DFT results

Within DFT (PBE), a P-on-N substitution (site 5 of 6) in GaAl2N3 (P3m1, #156) (1 out of 24) is found to have an a-axis length of 3.185 Å, a length of lattice vector c of 15.46 Å, an avg. dopant–NN distance (4 neighbors) of 2.184 Å and a relative change in volume per atom of 2.873 %. Zr substituting for Nb in Ca2Nb2O7 (Fd-3m) (1 in 8) was studied in PET-OMat-S (machine-learned potential), where its substitutional energy equals -1.11 eV. HfZr2N3 (Immm, #71) was studied in SevenNet-l3i5 (machine-learned potential), where its isotropic shear modulus μ (Hill approximation) equals 122.9 GPa, its Hill-averaged Young's modulus equals 316.9 GPa, its polycrystalline Poisson's ratio ν (Hill average) equals 0.289, its polycrystalline longitudinal sound velocity equals 6.696 km s⁻¹, its polycrystalline shear wave velocity equals 3.644 km s⁻¹ and its Debye temperature Θ_D from the average sound velocity equals 527.9 K. a TlGaSe2(100) slab (I4/mcm, #140) (3.9 Å slab) was studied in DFT-LDA, where its ionization potential equals 5.69 eV. a cubic CdS(110) slab (F-43m, #216) (10.3 Å slab) was studied in DFT (PBEsol), where its γ_surf equals 0.43 J/m². Within DFT (PBE), GeSi3C3Sn (P3m1, #156) is found to have a ΔE_f of 0.47 eV atom⁻¹. Within DFT (PBEsol), a CsSeO4(001) slab (I41/amd, #141) (7.3 Å slab) is found to have an E_vac − E_F of 7.28 eV. A neutral missing P atom (site 3 of 4) in B2Al3P4As (R3m, #160) (40-atom simulation cell) was studied in DFT (PBEsol) (remark: doubtful: the moment doesn't fit the electron count, so bands are partly filled on this k-mesh), where its total spin magnetic moment of the cell equals 0.557 μ_B and its max. atomic spin moment m_s equals 0.125 μ_B. Within PBEsol+D3(BJ), a Pb-on-In substitution (site 2 of 2) in BiIn2SbTe6 (Cm, #8) (1 out of 6) is found to have a calculated occupied-unoccupied gap of 0.000 eV. ordered ZnSn0.5Ge0.5O3 (R3, #146) was studied in DFT (PBE), where its ΔE_f equals -1.52 eV atom⁻¹. ordered Ba0.5Sr0.5TiO3 (R3m, #160) was studied in rigid-ion Morse (force field) (remark: doubtful), where its V/N equals 12.5 Å^3/atom. Within DFT (PBEsol), a neutral Te-on-Se antisite defect (site 1 of 3) in a sheet of InSb3Se3Te3 (20-atom simulation cell) is found to have a geometric thickness (center to center of the outermost atoms) of 7.248 Å, an average outward movement of the atoms coordinating the defect site of 0.032 Å and a greatest distance moved by any host atom of 0.044 Å. Within rVV10, TiSnSe4 (Pmn21) is found to have a V/N of 25.2 Å^3/atom. a monoclinic ZrO2(010) slab (7.9 Å slab) was studied in DFT (r2SCAN), where its ionization potential equals 3.85 eV. Within DFT (PBE), a HfNi3(0001) slab (P63/mmc, #194) (10.7 Å slab) is found to have a γ_surf of 2.00 J/m². Within rSCAN, the (110) surface of zinc-blende GaP (F-43m) (7.7 Å film) is found to have an electron affinity (EA) of 4.16 eV. In the lab, it shows an electron affinity of 3.45 eV (single crystal, (110) face, cleaved surface, approximate preliminary value, photoemission). Within SCAN, the (010) surface of Cd2ZnS2Se (Imm2) (6.1 Å film) is found to have an ionization potential of 5.73 eV. A (001) slab of stranskiite (CuZn2As2O8) (18.8 Å slab) was studied in PBEsol0, where its calculated energy band gap equals 4.54 eV. The (10-10) surface of Mo3CrN4 (P-3m1) (9.8 Å film) was studied in DFT (PBE) (remark: doubtful), where its γ_surf equals 1.89 J/m². NbMo3Se8 (Pmm2, #25) was studied in optB88-vdW (remark: doubtful: it includes the strain energy of another functional's geometry), where its ΔE_f equals -0.72 eV atom⁻¹. Within SCAN, a neutral Si-on-Ge antisite defect (next to 2 Ge and 2 Si) in ordered Ge0.75Si0.25 (Imm2, #44) (32-atom simulation cell) is found to have a calculated widest band gap in the vicinity of the Fermi level of 0.294 eV and a calculated occupied-unoccupied gap of 0.294 eV. Within DFT (PBEsol), MnIrB2P2 (P1, #1) is found to have an a-axis length of 3.223 Å, a cell parameter along the b axis of 4.154 Å and a length of lattice vector c of 5.343 Å. A Sb-on-Si substitution (next to 1 Co and 3 Ni) in Co2NiSi6 (P-3m1, #164) (1 out of 24) was studied in DFT (PBE) (remark: doubtful: it includes the strain energy of another functional's geometry), where its substitutional energy equals 1.77 eV. ordered Zn0.875Cd0.125S0.5Se0.375Te0.125 (Pm, #6) was studied in DFT (PBE), where its V/N equals 23.2 Å^3/atom. A neutral Se-on-Te antisite defect in a sheet of WSeTe (relative to the pure elements, supercell of 36 atoms) was studied in DFT (PBE) (remark: doubtful: it includes the strain energy of another functional's geometry), where its formation energy equals -0.96 eV. Within DFT (PBEsol), 1T-LiTiS2 (P-3m1, #164) is found to have an a-axis length of 3.388 Å, a length of lattice vector c of 6.180 Å, a D_calc of 3.215 g/cm^3, a ⟨d_NN⟩ of 2.469 Å and a smallest interatomic separation of 2.445 Å. Measurements on it find a = 3.435, c = 6.18 Å (filled CdI2 type). I substituting for Te in BiSbSe2Te (R3m) (1 in 7) was studied in rVV10, where its calculated widest band gap in the vicinity of the Fermi level equals 0.292 eV and its calculated occupied-unoccupied gap equals 0.000 eV. In experiments on undoped BiSbSe2Te (phase not stated), the band gap is 0.3 eV (single crystal, approximate, bulk gap of topological insulator). Within DFT (PBE), Co2Si (Pnma) is found to have a near-Fermi-level density of states (DOS, window half-width ≈ 0.4 eV) of 0.970 states/eV per atom, a DOS spin polarization near E_F of -8.20 % and a max. atomic spin moment m_s of 0.432 μ_B. Within DFT (PBEsol), a CoFe(11-20) slab (P-6m2, #187) (8.7 Å slab) (remark: doubtful) is found to have a DOS spin polarization near E_F of -72.70 %. A two-dimensional crystal of PtO2 (P63mc, #186) (1-layer slab) was studied in DFT-LDA, where its ionization potential equals 7.31 eV. Ge2Sc3SbSe4Te4 (C222, #21) was studied in DFT (PBE) (remark: doubtful: the cell and its end members may not have kept one structure), where its alloy formation enthalpy from the I-4m2 parent compounds GeSc2Se2Te2 and GeSb2Se2Te2 equals 11.19 meV per atom. Within PET-OMat-S (machine-learned potential), a neutral native Si interstitial in 2H-Si0.5Ge0.5 (48-atom host supercell, Ge-rich regime) is found to have a formation energy of 2.74 eV.